HISS predicts that nitrogen substituting for oxygen in amorphous indium gallium zinc oxide (In:Ga:Zn = 1:3:2) (O site with Ga–O = 1.89 Å and Zn–O = 1.99, 1.99, 2.00 Å before defect formation) (remark: a learned potential made the glass; not checked against measurements, and a related check on crystals missed; one site in one model) has a (-1/+1) defect level below the bottom of the conduction band of 1.34 eV and a (-1/+1) defect level above the top of the valence band of 2.34 eV.
LAK ΔSCF on r2SCAN geometries predicts that a Zn atom (neighbours O at 1.84, 1.90 and 1.95 Å; nearest metal In at 2.89 Å; 2.28 Å from the defect) at an O vacancy (charge +2; the missing O was bonded to 1 In, 1 Ga and 1 Zn; nearest metals Zn at 2.3 Å, In at 3.3 Å, Ga at 3.3 Å and In at 3.6 Å) in amorphous InGaZnO4 of low density (4.75 g/cm³) (remark: not checked against measurements; a learned potential made the glass; without the cell's charged background, about 0.2 eV higher per unit of positive charge) has a zinc 2p core-level binding energy minus its mean value in the film without defects of 0.66 eV.
r2SCAN+rVV10 gives a surface W atom (bonded to 10 W, and to W of the adsorbate; level with the adsorbate-free surface's top heavy atom) beside reacted WCl5 (split into Cl3W (on W) and 2 × Cl (on W)) on pristine W(110) (adsorbate coverage of 0.88 per nm²) (remark: other products may be lower) a shortest W–W bond length of 2.69 Å, a longest W-W bond distance of 3.20 Å and a W–W bond distance to the adsorbed species of 2.52 Å.
rev-vdW-DF2 gives the H-transfer step from adsorbed CH2CHC to the Ir(111) surface, CH2CHC* → CHCHC* + H* (remark: this method missed its lab check) an intrinsic activation energy of the surface step, from the adsorbed reactant of 0.71 eV.
one-shot HSE06 on r2SCAN+rVV10 orbitals and geometries predicts that an unsupported 2-cation-layer Hf0.5Zr0.5O2 (001) slab cleaved from the monoclinic P21/c phase (alternating planes of hafnium and zirconium, uptake of 2 H2O per 27 Å² cell on each face) (remark: not checked against measurements; sensitive to the arrangement of H) has an IE shift vs. bare film (from bulk E_v, avg. of both faces) of -1.01 eV.
r2SCAN+rVV10 predicts that the reaction O-[C4H12NSi]* + MoF6 → O-MoF5* + [C4H12NSi]F at a full inhibitor layer of bis(dimethylamino)dimethylsilane (bound by SiMe2(NMe2)2 + H* → SiC4H12N* + C2H7N; 2.1 per nm²) on a-SiO2 with a surface OH coverage of 4.1 per nm² (surface cell area 1.45 nm²) (remark: one patch of a glass that a learned potential made; the slab has a lower form) has a QTAIM charge of the reacting O atom at the transition state of -1.47 e, a QTAIM charge of the reacting Si atom at the transition state of 3.07 e, a QTAIM charge of the reacting Mo atom at the transition state of 2.98 e and a QTAIM charge of the reacting F atom at the transition state of -0.80 e.
r2SCAN+rVV10 predicts that HF adsorbed on bare ZrN(100) (coverage 0.73 per nm², reacted: split into F (on Zr) and H (on Zr), 1 F-H bond opened) (remark: the program warned about an electronic state) has a shortest interfacial F-Zr bond, adsorbate F to substrate Zr of 1.96 Å and a shortest interfacial H-Zr bond, adsorbate H to substrate Zr of 1.93 Å.
ωB97X-D3(BJ) gives gaseous Ta(NtBu)H3⁺ (doublet, rearranged, cation of: (tert-butylimido)trihydridotantalum) a zero-point energy of 4.114 eV.